Computed values

In2Nb3ZrC2 (P3m1); DFT (r2SCAN); calculated E_gap: 0.0 eV
Mn2TiB4 (Immm); DFT (r2SCAN); magnetization M: 0.7 μB per atom
ordered Ga0.875Al0.125As (F-43m); DFT (r2SCAN); average volume per atom: 23 Å³ per atom
TiCr3N4 (Pm-3m); DFT (r2SCAN); average volume per atom: 9 Å³ per atom
K4MgF6 (R-3c); the Bethe-Salpeter equation (on r2SCAN's bands); BSE-calculated electron–hole binding energy of the lowest-lying spin-singlet exciton: 1.696 eV; exciton singlet–triplet splitting: 146.9 meV; f_osc (first bright exciton, optimal polarization): 4.8 per nm³; total oscillator strength per unit volume of the lowest-energy bright exciton: 3.17 per nm³; energy difference ΔE between the first non-dark singlet state and the lowest singlet state: 67 meV; splitting between the lowest singlet and the lowest bright exciton: 67 meV
MoP2O7 (C2); r2SCAN+U; magnetization M: 0.0 μB per atom
Sn3Al2Co3Mg4O16 (Cm), gap: HSE06, wavelength: 193, period: 100, width: 30, height: 150; r2SCAN+U with the gap of HSE06, with independent particles; real part of the film's complex refractive index at 193 nm: 2.15; optical constant k of the film at 193 nm: 0.35
Li4Ni3FeP4O16 (Pm), start: r²SCAN+U; DFT (r2SCAN+U); r²SCAN+U bandgap before the G₀W₀ correction: 2.24 eV
Pd3B (Pnma); DFT (r2SCAN); heat of formation: -0.3 eV per atom
Au3Pd (I4/mmm); the bands' velocities (r2SCAN, with PBEsol's spin-orbit correction); r2SCAN plasma frequency: 6.83 eV
CdCu2Sm2 (P4/mbm); DFT (r2SCAN); density ρ: 8.20 g/cm³; energy above the lowest-energy combination of other phases: -4 meV per atom; density of states at the Fermi energy: 0.86 per eV per atom
GaNdC (C2/m); DFT (r2SCAN); average volume per atom: 19 Å³ per atom